With r²SCAN with independent particles and HSE06's gap, where absorption reaches 1 per μm, we obtain for PbHfO3 in R3c (gap: HSE06, wavelength: 589, thickness: 500) a photon energy at which absorption reaches 1 per μm of 4.08 eV.

With r²SCAN with independent particles and HSE06's gap, where absorption reaches 1 per μm, we obtain for GaPO4 in C2 (gap: HSE06, wavelength: 589, thickness: 500) a photon energy at which absorption reaches 1 per μm of 7.49 eV.

With r²SCAN+rVV10 with independent particles and G0W0's gap, where absorption reaches 1 per μm, we obtain for spinel CdIn2Se4 in Fd-3m (gap: G0W0, wavelength: 589, thickness: 500) (remark: by direct transitions alone, 0.36 eV above the indirect gap) a photon energy at which absorption reaches 1 per μm of 1.61 eV.

With r²SCAN with independent particles and HSE06's gap, where absorption reaches 1 per μm, we obtain for LiSrSb in P6_3/mmc (gap: HSE06, wavelength: 589, thickness: 500) (remark: by direct transitions alone, 0.46 eV above the indirect gap) a photon energy at which absorption reaches 1 per μm of 1.84 eV.

With r²SCAN with independent particles and HSE06's gap, where absorption reaches 1 per μm, we obtain for Ca2HgTeO6 in P-1 (gap: HSE06, wavelength: 589, thickness: 500) a photon energy at which absorption reaches 1 per μm of 3.90 eV.

With r²SCAN with independent particles and HSE06's gap, where absorption reaches 1 per μm, we obtain for RbZnP in P63/mmc (gap: HSE06, wavelength: 589, thickness: 500) a photon energy at which absorption reaches 1 per μm of 1.49 eV.

With r²SCAN+rVV10 with independent particles and HSE06's gap, where absorption reaches 1 per μm, we obtain for CsCdBr3 in Imma (gap: HSE06, wavelength: 589, thickness: 500) (remark: 0.43 eV above the gap) a photon energy at which absorption reaches 1 per μm of 2.39 eV.

Calculations on Ge2Sb2Te5 in P3m1 (gap: HSE06, wavelength: 589, thickness: 500) with r²SCAN with independent particles and HSE06's gap, where absorption reaches 1 per μm yield a photon energy at which absorption reaches 1 per μm of 0.42 eV.

Calculations on Lu3H2O3F in P4_2mc (gap: HSE06, wavelength: 589, thickness: 500) with r²SCAN+rVV10 with independent particles and HSE06's gap, where absorption reaches 1 per μm (remark: by direct transitions alone, 0.60 eV above the indirect gap) yield a photon energy at which absorption reaches 1 per μm of 5.64 eV.

Calculations on CdTe (gap: HSE06, wavelength: 589, thickness: 500) with r²SCAN+rVV10 with independent particles and HSE06's gap, where absorption reaches 1 per μm yield a photon energy at which absorption reaches 1 per μm of 1.61 eV.

Calculations on TeOF2 in P41 (gap: HSE06, wavelength: 589, thickness: 500) with r²SCAN+rVV10 with independent particles and HSE06's gap, where absorption reaches 1 per μm (remark: by direct transitions alone, 0.05 eV above the indirect gap) yield a photon energy at which absorption reaches 1 per μm of 5.95 eV.

Calculations on Cu3PSeS3 in Pmn2_1 (gap: HSE06, wavelength: 589, thickness: 500) with r²SCAN+rVV10 with independent particles and HSE06's gap, where absorption reaches 1 per μm (remark: by direct transitions alone, 0.21 eV above the indirect gap) yield a photon energy at which absorption reaches 1 per μm of 2.10 eV.